{"formula": "Fe2O(PO4)", "sg": "C2/c, no. 15", "xc": "a study of an altermagnet's splitting in HSE06 (with r2SCAN+U's k-mesh correction)", "remark": "from a coarse k-mesh", "mean altermagnetic splitting in HSE06 [eV]": 0.303}
{"formula": "Sr2YF7", "sg": "P63/mmc", "xc": "DFT (r2SCAN)", "net moment [μB per atom]": 0.00}
{"formula": "NiFe2O4", "sg": "Imma, no. 74", "xc": "DFT (r2SCAN)", "volume [Å³ per atom]": 10.3}
{"formula": "Au2ScRuO6", "sg": "C2, no. 5", "xc": "DFT (r2SCAN)", "volume [Å³ per atom]": 13.3}
{"formula": "Cs5CI4", "sg": "P-1, no. 2", "xc": "hybrid DFT (HSE06)", "computed band gap [eV]": 3.53}
{"formula": "Ca8La4Ni3Ti6N18", "sg": "C2/m, no. 12", "xc": "DFT (r2SCAN)", "energy of formation [eV per atom]": -1.42}
{"formula": "LaSe2F", "sg": "Imma, no. 74", "xc": "r2SCAN+rVV10", "net moment [μB per atom]": 0.00}
{"formula": "MnInAl2", "sg": "P4/nmm, no. 129", "xc": "DFT (r2SCAN)", "density [g/cm³]": 5.32, "energy above competing phases [meV/atom]": 22, "cohesive energy [eV/atom]": 3.38, "states at Fermi level [per eV per atom]": 0.37}